DFT results

a-SiO<sub>2</sub> with an OH site density of 4.1 sites/nm², reaction O-H* + HfCp(NMe2)3 → O-Hf(C5H5)(NMe2)2* + HNMe2 (HfCp(NMe2)3 = (cyclopentadienyl)tris(dimethylamido)hafnium) at a full inhibitor layer of 1,3-dimethylimidazol-2-ylidene (bound by IMe + H* → C5H9N2*; 0.7 per nm²), slab cell with a surface area of 1.45 nm²; r2SCAN+rVV10 (remark: an unconfirmed saddle; one patch of a glass that a learned potential made; the slab has a lower form); d<sub>TS</sub>(H–N), reacting atoms: 1.40 angstrom; d<sub>TS</sub>(Hf–O), reacting atoms: 3.25 angstrom; d<sub>TS</sub>(O–H), reacting atoms: 1.10 angstrom; d<sub>TS</sub>(Hf–N), reacting atoms: 2.16 angstrom
gas-phase reaction Al(CH<sub>3</sub>)<sub>3</sub> + HCOOH → Al(HCOO)(CH<sub>3</sub>)<sub>2</sub> + CH<sub>4</sub>; PBE0-D3(BJ)//ωB97X-D3(BJ); Δ<sub>r</sub>H(298 K): -207.6 kJ mol⁻¹
H/Ge(111), reaction Cl(g) + H* → HCl(g) (abstraction by a radical) at a surface Ge atom, lateral cell area of 1.25 nm²; rev-vdW-DF2//r2SCAN+rVV10 (remark: not checked against measurements); reactant adsorption energy (negative if bound): -1.88 eV; reaction energy from separated reactants to separated products: -1.85 eV; E<sub>rxn</sub> with the gaseous product still adsorbed, relative to the separated reactants: -2.06 eV; desorption energy of the gas-phase product: 0.21 eV
RuF5 + Al → RuF4 + AlF reaction with all species adsorbed on Ru(0001); harmonic transition-state theory on optB88-vdW//rev-vdW-DF2 (remark: the same calculation in rev-vdW-DF2 missed its lab check on barriers; further bonds break past the saddle); common logarithm of the rate constant of the forward reaction in s⁻¹ per site, at 200 °C and unit coverages: 11.8; common logarithm of the rate constant of the forward reaction in s⁻¹ per site, at 300 °C and unit coverages: 12.0; common logarithm of the rate constant of the forward reaction in s⁻¹ per site, at 400 °C and unit coverages: 12.1; log10 of the site-normalized backward rate constant in s⁻¹ at unit coverages, 300 °C: -7.5
BN in F-43m, interstitial Ni, charge +2, 2 unpaired electrons, no free-carrier scattering; r2SCAN + T-matrix and Boltzmann transport (remark: this method missed its lab check on dopants that give free carriers; the defect's scattering is probably a little low; leaves out scattering by the defect's spin or reorientation; rough, as it's largely extrapolated to long waves; rough, as a distortion around the defect is nearly unstable); lattice thermal conductivity (LTC) with 1 × 10^21 defects/cm^3 at room temperature: 71.7 W m-1 K-1
tetragonal zirconia, potassium in an interstitial position; HSE; nearest-neighbour K–O distance, charge state +1: 2.32 angstrom; nearest-neighbour K–O distance, charge state 0: 2.33 angstrom
gas-phase dissociation ZnEt(nBu)⁺ → Zn(nBu) + C2H5⁺; ωB97M-V//ωB97X-D3(BJ) (remark: not checked against measurements); D(0 K): 2.77 eV
pyrite-type PtBi2 in Pa-3, r2SCAN structure; r2SCAN+SOC (remark: without dispersion, so weakly bound layers or chains may lie too far apart); ρ₀λ figure of merit in the constant-mean-free-path approximation: 58.3 ×10⁻¹⁶ Ω m²